Relaxed structures from a DFT study of interstitial H near the interface of HfO2/SiO2 on Si(001)

They can include metastable forms and reference structures, such as a clean host or a free molecule. Learned potentials proposed many of the starting structures, and made any amorphous part.

A periodic cell (H5Hf33O130Si122, charge -1), relaxed in r2SCAN:
290
Lattice="10.8885 0 0 0 10.8885 0 1.0762 -0.3654 37.9438" pbc="T T T"
O 2.859 2.725 0.152
O 8.314 8.099 0.21
Si 9.461 9.252 0.245
Si 4.042 3.848 0.268
Si 1.593 1.73 0.402
Si 2 7.031 0.356
Si 4.103 9.373 0.402
Si 7.516 1.779 0.51
Si 7.198 6.953 0.488
Si 9.185 3.568 0.579
Si 0.243 8.135 1.527
Si 2.826 0.041 1.595
Si 5.686 2.762 1.62
Si 8.483 0.013 1.686
Si 3.032 5.453 1.705
Si 5.632 8.184 1.732
Si 0.099 2.756 1.84
Si 8.311 5.367 1.785
Si 4.277 1.367 2.953
Si 9.787 6.782 2.983
Si 1.53 9.52 2.983
Si 7.036 9.567 3.027
Si 1.563 4.149 3.055
Si 6.928 4.083 3.14
Si 4.34 6.794 3.117
Si 9.779 1.284 3.175
Si 5.631 0.018 4.368
Si 2.933 2.728 4.358
Si 8.35 2.694 4.43
Si 0.217 5.48 4.428
Si 2.912 8.181 4.375
Si 8.405 8.158 4.352
Si 5.647 5.453 4.516
Si 0.255 10.827 4.476
Si 1.608 1.363 5.772
Si 6.981 1.352 5.773
Si 4.252 4.071 5.789
Si 9.735 4.082 5.764
Si 1.569 6.836 5.774
Si 7.059 6.826 5.788
Si 4.287 9.535 5.752
Si 9.735 9.488 5.783
Si 2.952 0.011 7.149
Si 8.363 -0.013 7.106
Si 0.217 2.719 7.122
Si 5.637 2.722 7.13
Si 2.912 5.462 7.126
Si 5.664 8.181 7.126
Si 8.394 5.442 7.153
Si 0.205 8.151 7.155
Si 4.314 1.373 8.518
Si 9.719 1.352 8.469
Si 1.563 4.106 8.487
Si 7 4.075 8.491
Si 4.296 6.801 8.485
Si 9.744 6.799 8.532
Si 1.571 9.522 8.492
Si 7.028 9.537 8.499
Si 11.058 -0.028 9.827
Si 8.35 2.7 9.847
Si 2.955 2.777 9.837
Si 5.694 0.019 9.864
Si 5.65 5.439 9.858
Si 11.098 5.435 9.882
Si 2.952 8.173 9.851
Si 8.368 8.169 9.877
Si 1.561 1.373 11.077
Si 9.685 4.075 11.197
Si 1.586 6.814 11.216
Si 6.989 6.808 11.225
Si 4.352 9.532 11.195
Si 7.028 1.353 11.285
Si 4.319 4.1 11.273
Si 9.708 9.53 11.268
Si 2.965 0.078 12.409
Si 11.061 2.649 12.441
Si 2.966 5.513 12.607
Si 8.338 5.45 12.58
Si 5.679 8.181 12.63
Si 11.113 8.166 12.582
Si 8.332 -0.044 12.697
Si 5.681 2.724 12.66
Si 1.533 4.037 13.716
Si 1.667 9.601 13.76
Si 4.281 1.307 13.934
Si 9.783 1.317 13.939
Si 9.734 6.806 13.934
Si 7.012 4.114 14.041
Si 4.252 6.925 14.049
Si 7.004 9.476 14.156
Si 2.63 2.516 15.076
Si 10.94 5.176 15.079
Si 0.557 0.178 15.181
Si 8.724 2.956 15.209
Si 3.28 8.779 15.242
Si 5.101 10.4 15.247
Si 5.845 5.769 15.313
Si 8.246 7.843 15.465
O 1.569 1.389 15.602
O 9.847 4.075 15.675
O 7.063 6.761 15.764
H 0.851 5.809 16.151
O 3.059 3.32 16.415
O 8.177 2.179 16.536
H 5.382 -0.051 16.644
O 11.21 10.258 16.587
O 5.076 5.431 16.704
O 2.502 8.676 16.71
O 8.924 8.113 16.938
Si 1.296 9.382 17.574
O 6.47 3.593 17.835
Si 7.84 2.745 18.025
Si 2.584 3.385 17.968
O 10.032 5.927 17.954
O 1.058 3.983 18.055
Si 5.301 4.677 18.114
Si 9.791 7.515 18.194
O 11.233 8.25 18.227
O 9.214 3.497 18.491
O 2.676 1.908 18.589
O 3.819 4.229 18.629
Si 10.497 4.516 18.638
O 1.97 10.281 18.73
O 7.385 1.571 19.006
O 5.944 5.613 19.259
Si 2.078 0.784 19.58
O 9.001 7.754 19.609
O 0.57 1.3 19.914
O 6.636 10.119 19.986
O 10.733 4.788 20.195
Si 7.508 0.586 20.279
O 9.114 0.312 20.385
Si 6.388 5.255 20.784
O 2.942 0.623 20.922
O 7.832 4.592 21.031
Si 10.36 1.073 21.056
Si 9.207 8.037 21.206
O 5.285 4.224 21.408
Hf 5.979 8.871 21.351
O 6.391 6.736 21.459
O 10.39 9 21.515
O 3.236 5.802 21.624
O 7.087 1.215 21.689
Hf 9.716 4.499 21.81
O 4.122 8.273 21.764
O 10.003 2.464 21.878
O 7.876 8.628 22.036
O 9.34 6.631 22.067
O 1.543 7.75 22.119
O 2.883 3.184 22.18
Si 3.897 4.43 22.183
Si 3.011 7.24 22.322
O 10.965 0.314 22.351
O 5.324 10.353 22.601
Hf 3.219 1.097 22.853
O 11.292 4.809 23.103
Hf 0.692 9.289 23.093
Hf 7.58 6.708 23.303
O 2.58 10.005 23.312
Hf 6.547 0.883 23.592
O 4.946 2.045 23.609
O 1.587 1.832 23.705
O 3.836 4.703 23.824
O 6.462 5.104 23.76
O 8.855 4.882 23.895
Hf 10.436 1.581 23.983
O 8.398 2.01 24.003
O 3.345 7.283 23.997
O 5.864 7.687 23.984
Hf 1.878 3.846 24.153
Hf 4.408 9.26 24.162
O 11.432 7.875 24.611
Hf 10.426 6.055 24.667
O 10.642 10.633 24.733
O 8.714 7.461 24.774
Hf 7.486 3.641 24.928
O 6.224 10.146 24.904
Hf 5.029 5.997 24.963
O 3.748 0.405 25.096
O 11.038 3.115 25.257
O 1.395 5.524 25.361
O 6.574 1.683 25.593
O 5.607 4.098 25.821
O 2.756 3.046 25.875
Hf 4.621 2.264 26.018
Hf 2.084 7.349 25.963
O 3.67 8.782 26.02
O 6.685 6.28 26.305
O 3.732 6.114 26.522
O 8.594 9.729 26.524
O 9.846 6.041 26.551
O 1.474 0.81 26.839
O 8.046 3.717 26.809
Hf 8.294 7.556 26.794
Hf 10.487 10.441 26.774
Hf 6.773 10.574 26.797
O 1.251 9.132 26.877
Hf 3.005 10.472 26.914
O 9.952 1.476 26.978
Hf 1.01 2.756 27.149
O 4.786 0.625 27.398
O 6.465 8.74 27.603
Hf 6.521 4.794 27.792
O 1.556 6.764 27.925
O 5.109 3.133 27.986
O 9.914 7.97 28.073
O 7.385 1.027 28.201
O 10.433 3.921 28.165
Hf 8.906 2.496 28.329
O 2.347 3.864 28.303
Hf 3.266 5.756 28.515
O 8.09 6.056 28.452
Hf 10.047 5.874 28.685
H 3.627 7.667 28.844
O 5.313 6.065 28.88
O 2.671 9.866 28.913
O 10.604 10.371 28.861
Hf 11.682 8.551 28.972
Hf 5.696 1.67 29.248
O 0.974 1.912 29.32
Hf 5.587 8.111 29.329
O 7.297 3.426 29.366
O 5.418 10.465 29.707
O 3.763 1.534 29.909
O 11.087 6.961 30.137
O 9.317 1.918 30.242
Hf 2.406 3.019 30.16
O 2.931 5.159 30.386
O 7.204 8.024 30.377
Hf 3.612 10.386 30.541
Hf 10.919 0.531 30.563
O 9.543 4.674 30.727
O 11.761 9.386 30.891
O 4.442 8.522 30.984
O 5.852 2.536 31.227
Hf 7.93 3.283 31.346
O 1.945 0.876 31.607
O 1.072 3.722 31.615
Si 10.587 4.516 31.936
Si 7.649 8.385 31.877
O 3.504 3.409 32.071
O 7.078 4.952 32.086
O 9.136 7.873 32.142
Hf 11.124 7.881 32.112
O 9.885 0.12 32.249
O 7.461 9.965 32.183
O 2.381 7.24 32.278
Hf 2.508 5.214 32.443
Si 4.83 2.62 32.495
O 7.813 1.724 32.569
O 11.225 5.825 32.625
O 3.181 9.857 32.744
Si 8.391 0.248 32.842
O 6.505 7.619 32.837
O 4.253 1.139 32.886
O 4.717 5.964 32.947
Si 2.735 0.499 32.994
Hf 4.044 7.981 32.974
O 9.786 3.595 33.053
Si 6.365 5.957 33.1
O 5.439 3.324 33.843
O 11.155 8.714 33.931
O 1.911 0.807 34.316
O 2.428 5.197 34.419
O 8.204 0.053 34.472
O 7.155 5.808 34.529
Si 9.979 3.436 34.702
O 3.398 7.624 34.853
O 11.503 2.903 35.087
O 8.796 2.482 35.221
O 3.485 2.549 35.346
O 9.611 4.893 35.291
O 9.231 7.447 35.257
Si 1.95 1.977 35.438
Si 5.111 2.803 35.36
Si 2.424 6.45 35.433
Si 10.731 8.12 35.35
Si 7.803 1.225 35.504
O 6.194 1.574 35.519
Si 8.459 6.039 35.471
O 11.8 6.969 35.74
O 5.438 3.802 36.617
O 10.782 9.208 36.599
O 1.854 1.278 36.906
O 2.843 5.87 36.907
O 8.165 0.758 37.01
O 7.849 5.973 36.983
H 5.831 9.579 37.138
H 10.766 3.649 37.21
O 4.098 7.869 37.881

A periodic cell (H5Hf33O130Si122, charge -1), relaxed in r2SCAN:
290
Lattice="10.8885 0 0 0 10.8885 0 1.0762 -0.3654 37.9438" pbc="T T T"
O 2.869 2.716 0.154
O 8.33 8.099 0.216
Si 4.039 3.852 0.287
Si 9.469 9.26 0.267
Si 1.597 1.727 0.41
Si 2.009 7.034 0.356
Si 4.116 9.372 0.409
Si 7.206 6.962 0.498
Si 7.516 1.788 0.552
Si 9.191 3.565 0.598
Si 0.254 8.132 1.533
Si 2.834 0.036 1.599
Si 5.684 2.769 1.645
Si 8.488 0.01 1.706
Si 3.029 5.452 1.714
Si 5.641 8.183 1.744
Si 8.316 5.367 1.79
Si 0.108 2.749 1.853
Si 4.284 1.357 2.962
Si 9.799 6.773 2.986
Si 1.545 9.509 2.988
Si 7.046 9.556 3.042
Si 1.572 4.139 3.065
Si 4.351 6.784 3.122
Si 9.793 1.274 3.188
Si 6.94 4.082 3.154
Si 5.639 0.005 4.375
Si 2.941 2.714 4.364
Si 8.36 2.681 4.436
Si 0.224 5.466 4.433
Si 8.417 8.142 4.357
Si 2.924 8.167 4.38
Si 5.655 5.443 4.525
Si 0.268 10.81 4.481
Si 1.622 1.343 5.776
Si 6.995 1.333 5.775
Si 4.265 4.051 5.792
Si 9.749 4.062 5.768
Si 1.582 6.816 5.774
Si 7.073 6.808 5.793
Si 4.301 9.515 5.755
Si 9.751 9.467 5.785
Si 2.965 -0.013 7.149
Si 8.376 -0.04 7.104
Si 0.23 2.694 7.122
Si 5.65 2.698 7.129
Si 2.923 5.438 7.125
Si 5.678 8.159 7.128
Si 8.406 5.417 7.153
Si 0.219 8.125 7.154
Si 4.332 1.343 8.514
Si 9.735 1.32 8.464
Si 7.016 4.045 8.488
Si 1.58 4.076 8.484
Si 4.313 6.77 8.48
Si 9.762 6.767 8.528
Si 1.588 9.491 8.488
Si 7.047 9.506 8.498
Si 11.075 -0.064 9.819
Si 2.974 2.744 9.831
Si 8.365 2.663 9.838
Si 2.968 8.138 9.844
Si 5.711 -0.015 9.858
Si 5.665 5.405 9.852
Si 11.113 5.398 9.877
Si 8.386 8.13 9.872
Si 1.583 1.333 11.064
Si 9.702 4.03 11.187
Si 1.606 6.774 11.205
Si 7.011 6.762 11.219
Si 4.373 9.49 11.185
Si 7.047 1.315 11.277
Si 4.339 4.062 11.267
Si 9.73 9.486 11.257
Si 2.985 0.035 12.393
Si 11.081 2.602 12.425
Si 8.353 5.392 12.573
Si 2.985 5.471 12.598
Si 5.702 8.135 12.617
Si 11.132 8.118 12.572
Si 8.352 -0.089 12.679
Si 5.702 2.685 12.653
Si 1.553 3.988 13.697
Si 1.698 9.546 13.74
Si 4.305 1.26 13.916
Si 9.812 1.258 13.916
Si 9.755 6.744 13.913
Si 7.037 4.054 14.049
Si 4.282 6.872 14.036
Si 7.032 9.428 14.136
Si 2.647 2.462 15.051
Si 10.959 5.115 15.069
Si 0.583 0.116 15.161
Si 8.755 2.877 15.204
Si 3.327 8.736 15.213
Si 5.137 10.359 15.224
Si 5.865 5.712 15.311
Si 8.268 7.783 15.431
O 1.585 1.335 15.574
O 9.873 4.004 15.662
O 7.077 6.716 15.751
H 0.879 5.749 16.131
O 3.068 3.263 16.393
O 8.241 2.063 16.524
H 5.41 -0.094 16.623
O 11.245 10.194 16.565
O 5.092 5.369 16.698
O 2.568 8.648 16.684
O 8.978 8.052 16.883
Si 1.338 9.311 17.542
O 6.461 3.454 17.703
Si 2.586 3.305 17.945
O 10.047 5.837 17.897
Si 7.843 2.647 17.994
O 1.06 3.899 18.032
Si 5.32 4.547 18.073
Si 9.848 7.432 18.125
O 11.307 8.13 18.138
O 2.658 1.82 18.549
O 9.197 3.433 18.472
O 3.838 4.122 18.609
Si 10.495 4.434 18.608
O 1.963 10.202 18.728
O 7.373 1.519 19.023
O 6.019 5.406 19.233
O 9.089 7.696 19.536
Si 2.055 0.713 19.555
O 11.437 1.23 19.892
O 6.595 10.1 20.094
O 10.738 4.717 20.163
Si 7.484 0.543 20.313
O 9.091 0.276 20.418
Si 6.431 5.167 20.779
O 2.903 0.587 20.91
Si 10.358 1.019 21.056
O 7.874 4.521 21.096
Si 9.32 8.024 21.115
O 6.466 6.681 21.34
O 4.061 8.226 21.432
O 10.539 8.961 21.397
O 5.332 4.179 21.482
Hf 5.94 8.798 21.466
O 3.282 5.758 21.63
O 7.085 1.228 21.715
Hf 9.763 4.481 21.812
O 10.039 2.429 21.877
O 8.003 8.596 21.912
O 9.443 6.613 22.011
O 2.912 3.155 22.212
Si 3.927 4.402 22.225
Si 3.079 7.24 22.246
O 1.566 7.659 22.208
O 10.952 0.265 22.362
O 5.184 10.431 22.674
Hf 3.228 0.985 22.826
O 11.326 4.821 23.124
Hf 0.719 9.235 23.089
Hf 7.662 6.764 23.173
O 2.567 9.965 23.34
O 6.018 7.962 23.456
Hf 6.546 0.911 23.592
O 1.6 1.81 23.72
O 4.921 2.075 23.663
O 6.496 5.223 23.823
Hf 10.431 1.584 23.941
O 3.839 4.692 23.869
O 8.89 4.892 23.906
O 3.517 7.321 23.907
O 8.392 2.071 24.027
Hf 1.884 3.834 24.14
Hf 4.526 9.22 24.328
Hf 10.44 6.056 24.7
O 11.441 7.877 24.666
O 10.599 -0.217 24.765
O 8.71 7.491 24.751
O 6.298 10.203 24.945
Hf 7.496 3.721 24.98
Hf 5.05 6.107 24.973
O 3.746 0.421 25.132
O 11.001 3.128 25.239
O 1.374 5.522 25.443
H 5.237 7.913 25.531
O 6.582 1.742 25.612
Hf 4.558 2.304 25.771
O 2.704 3.066 25.913
O 5.593 4.133 25.912
Hf 2.067 7.374 26.062
O 3.435 8.912 26.067
O 6.726 6.345 26.326
O 3.71 6.109 26.493
O 9.807 6.085 26.597
O 8.588 9.81 26.564
Hf 6.822 -0.166 26.814
Hf 8.301 7.631 26.754
Hf 10.476 10.52 26.794
O 1.395 0.87 26.87
O 7.988 3.823 26.892
O 1.144 9.185 26.956
Hf 2.961 10.602 26.956
O 9.887 1.557 27.053
Hf 0.897 2.815 27.125
O 4.688 0.956 27.409
O 6.466 8.9 27.603
Hf 6.486 4.973 27.852
O 1.866 6.942 28.093
O 9.9 7.975 28.103
O 10.372 3.997 28.215
O 7.267 1.194 28.257
O 2.212 3.849 28.324
Hf 8.852 2.59 28.39
O 4.877 3.7 28.399
Hf 3.344 5.531 28.465
O 7.998 6.2 28.546
Hf 9.928 5.932 28.769
O 5.189 6.436 28.839
O 2.715 9.793 28.905
O 10.54 10.408 28.912
Hf 11.648 8.594 29.003
Hf 5.57 1.943 29.205
O 0.887 1.933 29.38
O 7.251 3.54 29.411
Hf 5.741 8.362 29.398
O 5.384 10.531 29.696
O 3.701 1.566 29.92
Hf 2.328 3.026 30.197
O 11.038 6.994 30.163
O 9.241 1.968 30.302
O 2.902 5.167 30.377
O 7.346 8.215 30.399
Hf 3.588 10.417 30.536
Hf 10.855 0.562 30.599
O 9.494 4.727 30.771
O 4.373 8.511 30.906
O 11.747 9.431 30.92
O 5.812 2.574 31.252
Hf 7.886 3.303 31.392
O 1.917 0.909 31.628
O 1.026 3.761 31.649
Si 10.542 4.559 31.976
Si 7.673 8.461 31.957
O 3.461 3.434 32.093
O 7.054 4.993 32.098
Hf 11.125 7.92 32.145
O 9.134 7.914 32.249
O 9.842 0.168 32.302
O 2.358 7.269 32.271
O 7.419 10.017 32.296
Hf 2.475 5.241 32.439
Si 4.795 2.657 32.524
O 7.759 1.774 32.653
O 11.196 5.865 32.655
O 3.195 9.889 32.722
O 6.471 7.656 32.8
Si 8.361 0.309 32.918
O 4.232 1.175 32.914
Si 2.721 0.525 33.004
O 4.701 5.996 32.954
Hf 4.027 8.001 32.958
O 9.75 3.627 33.086
Si 6.347 5.997 33.109
O 5.409 3.366 33.865
O 11.181 8.755 33.958
O 1.903 0.814 34.334
O 2.416 5.229 34.413
O 8.213 0.097 34.542
O 7.156 5.879 34.529
Si 9.963 3.468 34.736
O 3.391 7.652 34.831
O 11.487 2.917 35.097
O 8.777 2.532 35.281
O 9.611 4.936 35.306
O 9.239 7.49 35.273
O 3.463 2.578 35.361
Si 5.088 2.835 35.382
Si 2.425 6.476 35.432
Si 10.742 8.156 35.373
O 6.174 1.61 35.541
Si 1.934 1.989 35.454
Si 8.461 6.085 35.482
Si 7.785 1.271 35.559
O 11.807 6.999 35.755
O 5.422 3.832 36.636
O 10.793 9.236 36.624
O 1.847 1.286 36.918
O 2.859 5.887 36.895
O 7.842 6.005 36.987
O 8.135 0.785 37.056
H 5.849 9.575 37.146
H 10.764 3.633 37.222
O 4.114 7.868 37.884

A periodic cell (H5Hf33O130Si122, charge -1), relaxed in r2SCAN:
290
Lattice="10.8885 0 0 0 10.8885 0 1.0762 -0.3654 37.9438" pbc="T T T"
O 2.852 2.75 0.177
O 8.313 8.132 0.211
Si 4.031 3.877 0.289
Si 9.457 9.287 0.254
Si 1.585 1.757 0.434
Si 2.003 7.069 0.354
Si 4.105 9.414 0.416
Si 7.188 6.99 0.479
Si 7.505 1.811 0.556
Si 9.179 3.592 0.602
Si 0.24 8.161 1.528
Si 2.823 0.07 1.615
Si 5.674 2.796 1.649
Si 8.481 0.037 1.708
Si 3.021 5.486 1.712
Si 5.629 8.213 1.739
Si 8.298 5.4 1.783
Si 0.092 2.784 1.866
Si 4.271 1.393 2.973
Si 9.78 6.807 2.983
Si 1.526 9.54 2.991
Si 7.033 9.588 3.041
Si 1.559 4.178 3.069
Si 4.337 6.82 3.122
Si 9.776 1.306 3.194
Si 6.925 4.117 3.153
Si 5.625 0.038 4.379
Si 8.342 2.717 4.438
Si 2.925 2.752 4.37
Si 0.206 5.504 4.434
Si 2.907 8.2 4.381
Si 8.401 8.177 4.36
Si 5.639 5.478 4.526
Si 0.253 10.844 4.487
Si 1.603 1.38 5.781
Si 6.976 1.371 5.779
Si 4.248 4.09 5.797
Si 9.73 4.1 5.77
Si 7.055 6.844 5.796
Si 1.563 6.855 5.778
Si 9.732 9.505 5.79
Si 4.281 9.55 5.758
Si 8.357 0.001 7.108
Si 0.209 2.732 7.126
Si 5.63 2.735 7.134
Si 2.904 5.478 7.129
Si 5.657 8.195 7.132
Si 2.945 0.023 7.154
Si 8.386 5.455 7.157
Si 11.089 8.165 7.16
Si 4.31 1.381 8.519
Si 9.712 1.363 8.472
Si 1.558 4.117 8.485
Si 6.993 4.085 8.494
Si 4.29 6.811 8.489
Si 9.74 6.809 8.532
Si 1.566 9.531 8.496
Si 7.025 9.547 8.498
Si 11.05 -0.023 9.828
Si 8.339 2.706 9.848
Si 2.949 2.784 9.831
Si 5.689 0.022 9.863
Si 5.643 5.446 9.861
Si 11.092 5.441 9.88
Si 2.945 8.179 9.854
Si 8.362 8.175 9.874
Si 1.558 1.379 11.068
Si 9.677 4.082 11.191
Si 1.579 6.816 11.214
Si 6.987 6.812 11.224
Si 4.353 9.53 11.196
Si 7.021 1.353 11.284
Si 4.311 4.1 11.27
Si 9.699 9.531 11.266
Si 2.966 0.083 12.393
Si 11.05 2.649 12.425
Si 2.956 5.506 12.602
Si 8.336 5.455 12.58
Si 5.678 8.174 12.635
Si 11.101 8.164 12.579
Si 8.32 -0.049 12.696
Si 5.671 2.721 12.657
Si 1.516 4.031 13.703
Si 1.671 9.598 13.73
Si 4.273 1.302 13.933
Si 9.781 1.312 13.92
Si 9.729 6.807 13.944
Si 7.012 4.105 14.029
Si 4.253 6.899 14.046
Si 6.998 9.472 14.166
Si 2.61 2.507 15.057
Si 10.931 5.166 15.081
Si 0.553 0.165 15.151
Si 8.72 2.943 15.194
Si 3.273 8.752 15.207
Si 5.084 10.388 15.245
Si 5.845 5.74 15.316
Si 8.236 7.833 15.48
O 1.558 1.375 15.601
O 9.836 4.063 15.671
O 7.048 6.752 15.758
H 0.837 5.789 16.16
O 3.034 3.349 16.377
O 8.165 2.149 16.506
O 11.181 10.206 16.532
H 5.352 -0.068 16.646
O 5.116 5.365 16.718
O 2.468 8.605 16.654
O 8.893 8.074 16.969
Si 1.268 9.322 17.51
Si 2.572 3.372 17.933
O 6.45 3.481 17.884
Si 7.847 2.666 18.016
O 10.011 5.883 17.981
O 1.05 3.963 18.053
Si 5.31 4.604 18.127
Si 9.777 7.472 18.211
O 11.22 8.207 18.202
O 2.658 1.868 18.486
O 9.211 3.438 18.472
O 3.813 4.181 18.623
Si 10.482 4.465 18.645
O 1.958 10.236 18.64
O 7.466 1.443 18.97
O 5.958 5.529 19.279
Si 2.071 0.739 19.467
O 9.028 7.717 19.646
O 0.579 1.255 19.862
O 6.695 10 19.962
Si 7.566 0.463 20.249
O 10.711 4.697 20.209
O 9.171 0.185 20.401
O 2.98 0.554 20.776
Si 6.402 5.136 20.797
Si 10.417 0.975 21.04
O 7.833 4.44 21.025
Si 9.202 7.941 21.256
Hf 5.99 8.751 21.316
O 5.29 4.107 21.409
O 6.424 6.596 21.506
O 7.126 1.119 21.645
O 3.219 5.682 21.613
O 4.134 8.129 21.561
O 10.364 8.898 21.652
Hf 9.697 4.392 21.824
O 10.032 2.349 21.88
O 2.859 3.085 22.101
O 9.321 6.506 22.064
O 1.584 7.684 22.117
O 7.864 8.513 22.067
Si 3.886 4.315 22.153
O 11.109 0.233 22.302
Si 3.056 7.152 22.265
O 5.348 10.226 22.556
Hf 3.196 0.992 22.685
O 11.289 4.736 23.097
Hf 0.755 9.195 23.133
Hf 7.59 6.601 23.349
O 2.668 9.942 23.277
Hf 6.587 0.774 23.533
O 4.898 1.875 23.529
O 1.658 1.734 23.714
O 3.856 4.536 23.811
O 6.477 4.966 23.826
O 8.867 4.789 23.936
O 3.433 7.178 23.915
Hf 10.473 1.486 23.95
O 8.424 1.907 24.019
O 5.894 7.591 23.994
Hf 1.859 3.768 24.132
Hf 4.463 9.188 24.201
Hf 10.466 5.976 24.668
O 11.489 7.804 24.659
O 10.698 10.565 24.733
O 8.804 7.386 24.751
O 6.371 10.04 24.82
Hf 7.5 3.54 25.008
Hf 5.027 5.894 24.955
O 3.918 0.21 25.196
O 11.029 2.995 25.232
O 1.417 5.433 25.368
O 6.553 1.583 25.544
Hf 4.51 2.202 25.72
O 2.691 3.014 25.867
O 5.594 3.978 25.936
O 3.605 8.653 25.95
Hf 2.121 7.253 26.053
O 6.726 6.307 26.302
O 3.751 5.976 26.483
O 8.667 9.668 26.544
O 9.919 5.936 26.578
Hf 6.854 10.576 26.718
Hf 8.468 7.501 26.775
Hf 10.611 10.39 26.803
O 1.568 0.721 26.919
O 8.001 3.741 26.882
O 9.97 1.407 27.032
O 1.345 9.092 26.951
Hf 3.214 10.376 27.032
Hf 0.995 2.64 27.163
O 4.472 1.305 27.491
O 5.259 9.696 27.54
H 7.137 8.514 27.81
Hf 6.553 4.979 27.891
O 10.076 7.864 28.041
O 7.224 1.11 28.137
O 1.929 6.848 28.082
O 10.402 3.848 28.206
Hf 8.866 2.449 28.345
O 2.248 3.797 28.319
Hf 3.463 5.467 28.516
O 8.144 6.083 28.541
O 4.928 3.897 28.571
Hf 10.072 5.796 28.763
O 5.242 6.575 28.76
O 10.628 10.3 28.882
Hf 0.887 8.501 29.024
O 2.801 9.736 29.007
Hf 5.565 1.909 29.203
Hf 5.67 8.537 29.229
O 0.92 1.859 29.384
O 7.298 3.437 29.377
O 5.445 -0.134 29.91
O 3.695 1.623 30.001
Hf 2.312 3.028 30.211
O 11.121 6.91 30.164
O 9.247 1.857 30.253
O 7.294 8.385 30.27
O 2.879 5.163 30.386
Hf 10.879 0.481 30.591
Hf 3.631 10.494 30.63
O 9.543 4.66 30.755
O 4.462 8.571 30.891
O 11.746 9.375 30.927
O 5.829 2.596 31.267
Hf 7.901 3.254 31.363
O 1.899 0.864 31.671
O 1.037 3.738 31.693
Si 7.651 8.479 31.83
Si 10.552 4.534 31.999
O 3.464 3.442 32.108
O 7.097 4.958 32.071
O 9.115 7.9 32.099
Hf 11.099 7.885 32.135
O 2.384 7.259 32.248
O 9.86 0.13 32.299
O 7.427 9.998 32.326
Si 4.797 2.658 32.52
Hf 2.485 5.236 32.454
O 7.794 1.751 32.645
O 11.189 5.849 32.678
O 6.491 7.621 32.687
O 3.215 9.876 32.759
Si 8.382 0.282 32.922
O 4.215 1.175 32.909
O 4.728 5.972 32.928
Hf 4.069 7.982 32.901
Si 2.712 0.503 33.047
O 9.75 3.613 33.105
Si 6.379 5.983 33.053
O 5.411 3.353 33.871
O 11.153 8.757 33.93
O 1.902 0.796 34.379
O 2.43 5.24 34.426
O 7.176 5.897 34.487
O 8.236 0.101 34.554
Si 9.959 3.468 34.751
O 3.44 7.657 34.802
O 11.485 2.917 35.115
O 8.77 2.542 35.303
O 9.611 4.94 35.317
O 9.254 7.492 35.263
O 3.462 2.572 35.378
Si 5.089 2.83 35.385
Si 2.459 6.508 35.419
Si 10.749 8.17 35.359
Si 1.931 1.993 35.475
Si 8.462 6.095 35.463
Si 7.787 1.27 35.563
O 6.174 1.604 35.551
O 11.842 7.042 35.744
O 5.421 3.833 36.638
O 10.786 9.255 36.611
O 1.835 1.304 36.946
O 2.877 5.923 36.893
O 7.827 6.035 36.968
O 8.13 0.791 37.068
H 10.763 3.661 37.23
H 5.835 9.624 37.155
O 4.097 7.916 37.894
